Q: What does r2SCAN give for tetragonal YPdCuGa2 [I-4m2]?
A: The unscreened plasma frequency is 5.81 eV, the rms band velocity at the Fermi level is 6.30 ×10⁵ m/s, the product of electrical resistivity ρ and carrier mean free path λ is 9.95 ×10⁻¹⁶ Ω m², the lowest plasma frequency ω_p is 5.75 eV, the maximum Drude plasma frequency is 5.83 eV and the product of bulk resistivity and mean free path (ρ_0λ) along the optimal axis is 9.43 ×10⁻¹⁶ Ω m².

Q: What does r2SCAN+rVV10 give for monoclinic Y4CuTe2Se [P2/m]?
A: The elastic modulus c11 is 114 GPa, the elastic modulus c12 is 36.8 GPa, the elastic modulus c13 is 49.3 GPa, the elastic modulus c22 is 116 GPa, the elastic modulus c23 is 51.5 GPa and the elastic modulus c33 is 102 GPa.

Q: What does r2SCAN give for Mg6CuAu5 [Cmmm]?
A: The n(Cu 3d) per atom summed over filled states is 9.9, the occupied Cu 3d band center relative to the Fermi level is -2.97 eV, the n(Au 5d) per atom summed over filled states is 9.8 and the occupied Au 5d band center relative to the Fermi level is -5.14 eV.

Q: What does r2SCAN+rVV10 shifted to the HSE06 gap give for monoclinic TlCdBr2F [P21/m]?
A: The static refractive index n(0) is 1.98, the electronic contribution to the dielectric constant is 3.93, the n at 589 nm is 2.04, the optical anisotropy Δn in the long-wavelength limit is 0.050, the birefringence (λ = 589 nm) is 0.055 and the Abbe no. is 22.

Q: What does r2SCAN give for monoclinic SrB2Se4 [Cc]?
A: The average atomic basin volume of strontium from Bader analysis is 21.7 Å³, the average atomic basin volume of boron from Bader analysis is 7.0 Å³ and the average atomic basin volume of selenium from Bader analysis is 32.4 Å³.

Q: What does r2SCAN give for trigonal Ba3Sc2AmO9 [P-3m1]?
A: The electron density-of-states effective mass is 6.0 m₀, the conduction-band effective DOS at 300 K is 3.7e+20 cm⁻³, the ΔE to next CB (same spin) is 0.97 eV, the effective mass of a hole (m*_h) is 2.9 m₀, the density of states effective mass of holes is 2.8 m₀ and the effective density of states in the valence band at 300 K is 1.2e+20 cm⁻³.

Task: estimate the r2SCAN result for tetragonal MgZrPd4Zn2 [P4/mmm].
Answer: unscreened intraband plasma energy 5.31 eV, smallest principal value of unscreened ħω_p 3.93 eV, lowest plasmon excitation energy 12.07 eV, plasmonic quality factor −ε_1/ε_2 at 633 nm 0.12, solar absorptance of an opaque sample 41 % and visible light transmission (VLT) through a 10 nm film 35 %

Q: What does r2SCAN give for trigonal SrV2SiO8 [P-3]?
A: The ab-plane hole mass is 1.7 m₀ and the hole mass parallel to the c-axis is 33 m₀.

Task: estimate the r2SCAN result for orthorhombic La6SnGe2 [Immm].
Answer: d_NN(Ge–Ge) 2.53 angstrom, closest La–Ge contact distance 3.08 angstrom and closest La–Sn contact distance 3.39 angstrom

Q: What does r2SCAN + spin-orbit coupling give for triclinic C10H9N3O4 [P-1]?
A: The r2SCAN E_g w/ SOC is 2.41 eV.

Q: What does r2SCAN+rVV10 give for orthorhombic Ba3SnP4 [Pnma]?
A: The formation energy from the elements is -1.02 eV/atom.

Q: What does r2SCAN+U give for tetragonal K3Cu2CoF9 [P4/mmm]?
A: The closest Cu–F contact distance is 1.91 angstrom, the closest Co–F contact distance is 2.02 angstrom and the closest K–F contact distance is 2.79 angstrom.

Q: What does r2SCAN+rVV10 give for SrCaSn2Br8 [P2/m]?
A: The valence-band separation E_v1 − E_v2 is 0.02 eV.

Q: What does r2SCAN give for orthorhombic TiVP [Pnma]?
A: The unscreened intraband plasma energy is 2.83 eV, the smallest principal value of unscreened ħω_p is 2.59 eV, the lowest plasmon excitation energy is 20.62 eV, the solar absorptance of an opaque sample is 42 %, the visible light transmission (VLT) through a 10 nm film is 21 % and the spectral extent of optical hyperbolicity is 0.00 eV.

Task: estimate the r2SCAN+rVV10 result for monoclinic Cs4AuHCl2 [P2/m].
Answer: electron effective mass along an axis tilted 9 degrees from [10−1] 0.73 m₀ and electron mass transverse to that direction 0.50 m₀

Q: What does r2SCAN give for orthorhombic TaNb3Ga2 [Cmmm]?
A: The bulk modulus B_0 is 173 GPa.

Q: What does r2SCAN give for PdSn4 [P4/nbm]?
A: The average atomic basin volume of palladium from Bader analysis is 20.5 Å³ and the average atomic basin volume of tin from Bader analysis is 25.3 Å³.

Q: What does r2SCAN give for monoclinic Ca8Au2Bi [C2/m] (remark: elastically unstable)?
A: The elastic modulus c11 is 55.6 GPa, the elastic modulus c12 is 19.8 GPa, the elastic modulus c13 is 18.2 GPa, the elastic modulus c22 is 57.3 GPa, the elastic modulus c23 is 19.6 GPa and the elastic modulus c33 is 43.4 GPa.

Q: What does r2SCAN give for rhombohedral CaSnB2S6 [R-3]?
A: The Pugh's ratio B/G is 2.10, the speed of sound (longitudinal) is 5.58 km s⁻¹, the transverse elastic wave velocity v_t is 3.01 km s⁻¹, the average sound velocity is 3.36 km s⁻¹, the Debye temp. is 362 K and the minimum phonon thermal conductivity is 0.84 W/(m K).

Q: What does r2SCAN+rVV10 shifted to the HSE06 gap give for hexagonal K3As [P63/mmc]?
A: The calculated absorption threshold measured from the band-gap energy is 0.13 eV, the direct-transition absorption onset at α = 10 × 10⁴ cm⁻¹ is 1.86 eV, the direct optical absorption coefficient α at λ = 589 nm is 15 per μm and the ideal solar cell efficiency for a 0.5 μm thick absorber with direct absorption only is 22.2 %.

Q: What does r2SCAN give for K3Tl3ZnF8 [R-3m]?
A: The cell volume per atom is 20.1 Å³ per atom.

Task: estimate the r2SCAN result for orthorhombic Cr3NiB2 [Fmm2].
Answer: ρ × λ (worst axis) 49.2 ×10⁻¹⁶ Ω m²

Task: estimate the r2SCAN result for tetragonal LaAgSbF [P4/nmm].
Answer: D(E_F) with spin-orbit interaction 0.003 per eV per atom

Q: What does r2SCAN+U+rVV10 give for triclinic Fe(NO3)3·5H2O [P-1]?
A: The net magnetization is 0.18 μB per atom.

Q: What does r2SCAN shifted to the HSE06 gap give for orthorhombic Cu2Cr3TaS8 [Pmna]?
A: The static refractive index n(0) is 3.55, the electronic contribution to the dielectric constant is 12.6, the n at 589 nm is 3.75, the optical anisotropy Δn in the long-wavelength limit is 0.041, the birefringence (λ = 589 nm) is 0.247 and the direct-transition absorption onset at α = 1 × 10⁴ cm⁻¹ is 0.83 eV.

Task: estimate the r2SCAN+rVV10 result for tetragonal La2Pd2Bi [P4/mbm].
Answer: average atomic basin volume of lanthanum from Bader analysis 22.2 Å³, average atomic basin volume of palladium from Bader analysis 23.9 Å³ and average atomic basin volume of bismuth from Bader analysis 33.0 Å³

Q: What does r2SCAN+rVV10 give for orthorhombic Rb3PaTe4 [Cmmm]?
A: The average Rb Bader charge is 0.78 e, the average Pa Bader charge is 1.94 e and the average Te Bader charge is -1.07 e.

Task: estimate the r2SCAN result for tetragonal ScMnRh2 [P4/mmm].
Answer: magnitude of e²qQ/h at the Mn site 3.71 MHz, highest NQR transition frequency for Mn 1.11 MHz, main component V_zz of the EFG tensor at Rh 0.80 ×10²¹ V/m² and asymmetry parameter of the electric field gradient at Rh 0.00

Q: What does r2SCAN give for tetragonal CaZrP [P4/nmm]?
A: The imaginary dielectric function ε_2 (interband only) at 3 eV is 9.8 and the imaginary dielectric function ε_2 (interband only) at 5 eV is 9.0.

Task: estimate the r2SCAN+U shifted to the HSE06 gap result for Tl2Mn(SeO4)2·6H2O [P21/c].
Answer: direct-transition absorption onset at α = 1 × 10⁴ cm⁻¹ 4.85 eV, calculated absorption threshold measured from the band-gap energy 0.47 eV, direct-transition absorption onset at α = 10 × 10⁴ cm⁻¹ 6.03 eV, direct optical absorption coefficient α at λ = 589 nm 0.00 per μm and ideal solar cell efficiency for a 0.5 μm thick absorber with direct absorption only 0.0 %

Task: estimate the r2SCAN+rVV10 result for the 121Sb Mössbauer resonance in monoclinic BaAu2SbAs [P21/m].
Answer: antimony isomer shift referenced to InSb 0.22 mm/s, Sb Mössbauer quadrupole coupling constant e²qQ 2.93 mm/s, main component V_zz of the EFG tensor at Sb -6.69 ×10²¹ V/m² and asymmetry parameter of the electric field gradient at Sb 0.62

Q: What does r2SCAN give for HfZr3Ni2 [P4mm]?
A: The cell volume per atom is 18.3 Å³ per atom.